DFT-r2SCAN predicts that a near-interface V_O at Si(001)/SiO$_2$, interface model 3 (5.7 Å into the amorphous SiO2 from interface 1, total charge 0, reaction: Si-Si + NH3 → Si-NH2 + H-Si) (remark: one path at one site in one model; an end point may not be fully relaxed; may include a change elsewhere in the stack; more than one step, with one saddle converged; the path dips below its start; not checked against measurements) has a forward activation energy of 1.11 eV. DFT-HSE06 predicts that an ordinary Si-Si bond in the interfacial region of SiO$_2$ on relaxed Si$_{0.5}$Ge$_{0.5}$(001) (0.7 Å into the Si0.5Ge0.5 from interface 2, total charge 0, reaction: Si-Si + H2O → Si-OH + H-Si) (remark: one path at one site in one model; not checked against measurements) has a forward activation energy of 1.88 eV, a back-reaction barrier, E$_b$,rev of 1.59 eV and an energy difference between final and initial states, E$_f$ − E$_i$ of 0.28 eV. r2SCAN+rVV10 predicts that dangling bond on a silicon atom with two Si and one O nearest neighbors, in the vicinity of the HfSiO$_4$/Si(001) interface (0.6 Å into the Si from interface 2, the lower (001) face of Si against HfSiO4, total charge 0, reaction: Si-H + H2O → Si-OH + H2) (remark: one path at one site in one model; not checked against measurements) has a forward activation energy of 1.53 eV, a back-reaction barrier, E$_b$,rev of 1.37 eV and an energy difference between final and initial states, E$_f$ − E$_i$ of 0.16 eV. DFT-r2SCAN gives a Si dangling bond backed by C_2O in the interface region of SiO$_2$ on the 3C-SiC(001) substrate (0.8 Å into the 3C-SiC from interface 2, total charge 0, reaction: Si• + H2 → Si-H + H) (remark: one path at one site in one model; the same calculation in HSE06 missed its lab check) a forward activation energy of 1.27 eV, a back-reaction barrier, E$_b$,rev of 0.05 eV and an energy difference between final and initial states, E$_f$ − E$_i$ of 1.22 eV. LC-ωPBE gives dangling bond on a germanium atom with two Ge and one O nearest neighbors, in the vicinity of the GeO$_2$/Ge(001) interface (0.9 Å into the Ge from interface 1, total charge 0, reaction: Ge• + HF → Ge-F + H) (remark: one path at one site in one model; a route with other bond changes is lower; the path isn't fully converged; more than one step, with one saddle converged; not checked against measurements) a forward activation energy of 1.60 eV.